formula; symmetry; functional; result
V2I3Br3; Pm; r2SCAN+U+rVV10; "energy above hull (E_hull) 50 meV per atom; density 4.62 g/cc; ΔH_f (incl. SOC) -0.768 eV per atom"
C2H12Cl4N6Zn; P-1, #2; r2SCAN+rVV10; "average Bader volume of Zn 12.1 Å³; average Bader volume of C 4.3 Å³; average Bader volume of N 16.8 Å³; average Bader volume of H 3.2 Å³; average Bader volume of Cl 32.7 Å³"
ZnFeGe2O6; C2/c, #15; r2SCAN+U; "electric field gradient V_zz at Zn -7.65 ×10²¹ V/m²; asymmetry parameter η of the Zn EFG tensor 0.16; magnitude of e²qQ/h at the Zn site 22.6 MHz; frequency of the uppermost Zn NQR line 6.73 MHz; electric field gradient V_zz at Fe 19.1 ×10²¹ V/m²; asymmetry parameter η of the Fe EFG tensor 0.20"
barium actinium bismuth oxide (BaAcBiO4); Imma, #74; r²SCAN; "magnitude of e²qQ/h at the Bi site 70.4 MHz; frequency of the uppermost Bi NQR line 11.0 MHz; electric field gradient V_zz at Ac -53.2 ×10²¹ V/m²; asymmetry parameter η of the Ac EFG tensor 0.20"
barium lutetium oxide (Ba3Lu4O9); R32, #155; r²SCAN; "bulk-to-shear modulus ratio 2.02; speed of sound (longitudinal) 4.92 km s⁻¹; transverse elastic wave velocity v_t 2.69 km s⁻¹; Debye-averaged speed of sound 3.00 km s⁻¹; Debye temperature (Θ_D) 353 K; theoretical minimum κ_L 0.90 W/(m K)"
CrBAsO; Pmc2_1, #26; r²SCAN; "average Bader volume of Cr 13.2 Å³; average Bader volume of B 4.7 Å³; average Bader volume of As 19.1 Å³; average Bader volume of O 11.2 Å³"
ZrAgInGa intermetallic; Pmmm, #47; r²SCAN; "L* 78; CIELAB red-green coordinate a* -2; CIELAB yellow-blue coordinate b* -1; chroma C* 3"
GaGeTe3; Cmc2_1, #36; r2SCAN+rVV10; ρλ figure of merit along the worst transport axis 62.0 ×10⁻¹⁶ Ω m²
Hf3NiPd2GaAl2; Amm2, #38; r²SCAN; "ε_2^inter(0.5 eV) 8.4; ε_2^inter(0.75 eV) 27; ε_2^inter(1 eV) 35; ε_2^inter(1.25 eV) 34; ε_2^inter(1.5 eV) 30; ε_2^inter(2 eV) 25"
BaBe2(PO4)2; P-3m1, #164; r²SCAN; V/N 13 Å3/atom
silver gold antimonide (Ag5Au4Sb); P-1, #2; r²SCAN; "silver 4d density of states at the Fermi energy per eV per silver atom 0.040; gold 5d density of states at the Fermi energy per eV per gold atom 0.064; antimony 5s density of states at the Fermi energy per eV per antimony atom 0.059; antimony 5p density of states at the Fermi energy per eV per antimony atom 0.42"
LaCo2Ga intermetallic; R-3m, #166; r²SCAN; "L* 79; CIELAB red-green coordinate a* -1; CIELAB yellow-blue coordinate b* 5; chroma C* 5"
lanthanum rhodium antimonide (LaRhSb); Pnma, #62; r²SCAN; ρλ figure of merit along the worst transport axis 27.8 ×10⁻¹⁶ Ω m²
Sr3LaMnCrO8; Amm2, #38; r2SCAN+U; "per-atom electron population of the occupied Cr(3d) states 4.1; DOS-weighted average of E − E_VBM over occupied Cr 3d states -2.48 eV; per-atom electron population of the occupied O(2p) states 5.1; DOS-weighted average of E − E_VBM over occupied O 2p states -2.84 eV"
TiCuAu intermetallic; I4mm, #107; r²SCAN; highest spin moment in any atom-centred sphere 0.58 μB
CoRhPd; I4mm; r²SCAN; "nearest-neighbour bond length d(Co–Rh) 2.54 Å; nearest-neighbour bond length d(Co–Pd) 2.64 Å"
TiTa2Sn intermetallic; Cmcm, #63; r²SCAN; "titanium 3d density of states at the Fermi energy per eV per titanium atom 1.60; tantalum 5d density of states at the Fermi energy per eV per tantalum atom 0.77; tin 5s density of states at the Fermi energy per eV per tin atom 0.014; tin 5p density of states at the Fermi energy per eV per tin atom 0.16"
Ag2Se2O7; P2_1/c, #14; r²SCAN; formation energy from the elements -0.5 eV per atom
CaZnPI; R-3m, #166; HSE; theoretical E_gap 1.9 eV
NiClF2; R-3m, #166; r2SCAN+U+rVV10; net magnetization 0.4 Bohr magnetons per atom
AmCu2 intermetallic; P6/mmm, #191; r²SCAN; "americium 6d density of states at the Fermi energy per eV per americium atom 0.75; americium 5f density of states at the Fermi energy per eV per americium atom 0.53; copper 3d density of states at the Fermi energy per eV per copper atom 0.076"
SrPd5Ge3; Cmcm; r²SCAN; "L* 79; CIELAB red-green coordinate a* -1; CIELAB yellow-blue coordinate b* 4; chroma C* 4"
Hf3Zr3CoGa2 intermetallic; P-62m, #189; r²SCAN; "magnitude of e²qQ/h at the Zr site 34.5 MHz; frequency of the uppermost Zr NQR line 10.1 MHz; electric field gradient V_zz at Co 9.48 ×10²¹ V/m²; asymmetry parameter η of the Co EFG tensor 0.00; magnitude of e²qQ/h at the Co site 96.3 MHz; frequency of the uppermost Co NQR line 20.6 MHz"
ordered Y2CTe0.5S0.5; P-6m2, #187; r²SCAN; formation energy from the elements -1.3 eV per atom